Simulation summary

formula & space group & system & measured & method & remark & result \\
\hline
GeAsSe & - & Al_Ge center (site 2 of 2) in a sheet, substituted fraction x = 1/8 & - & MACE-MPA-0 (machine-learned potential) & - & substitution energy E_sub -0.98 eV \\
VMo3Te2S6 & Pm & - & - & PET-MAD-S 1.6 (machine-learned potential) & doubtful: it includes the strain energy of another functional's geometry & ΔHf -0.75 eV/atom \\
Ge3Si & C2/m & (100) surface, 6.5 Å film, hydrogen-capped & - & vdW-DF & doubtful: it includes the strain energy of another functional's geometry & surface formation energy with respect to the bulk and H₂ molecules 0.288 J/m² \\
orthorhombic NiSi₂P₃ & Imm2 & - & - & PBEsol & - & average volume per atom 17.1 Å3/atom \\
hexagonal BiVS₄ & P6̄m2 & Pb_Bi center, substituted fraction x = 1/4 & - & BLYP & - & electronic DOS in a window of about ±0.4 eV centered on the Fermi energy 0.712 states/eV per atom \\
monoclinic ordered WSe₀.₅Te₁.₅ & C2/m & nanosheet, layer count 2 & - & rev-vdW-DF2 & - & E_vac − E_CBM 4.04 eV \\
orthorhombic ordered InSe₀.₅S₀.₅ & Pmn2₁ & - & - & optB86b-vdW & doubtful: it includes the strain energy of another functional's geometry & mixing enthalpy with respect to Pnnm InS and Pnnm InSe 7.126 meV/atom \\
tetragonal PdNiGe & P4/nmm & neutral V_Pd center, pure-element reservoirs, 24-atom supercell & - & PET-OMat-S (machine-learned potential) & - & E_f 1.37 eV \\
zinc-blende aluminum phosphide & F4̄3m & - & band gap = 2.45 eV (zincblende, 298 K, indirect) & PBE0 & - & calculated band gap 3.10 eV \\
orthorhombic FeCoNi₂ & Pmmm & (110) surface, 8.0-Å-thick slab & - & PBEsol & - & surface energy γ 1.63 J/m² \\
orthorhombic CoCuAl₂ & Pmn2₁ & (100) surface, 8.3-Å-thick slab & - & PBEsol & - & electron work function 4.65 eV \\
orthorhombic In₅AlAs₄P₂ & Pmm2 & Si_In center (site 2 of 3), substituted fraction x = 1/10 & - & vdW-DF-C09 & doubtful: it includes the strain energy of another functional's geometry & substitution energy E_sub 0.90 eV \\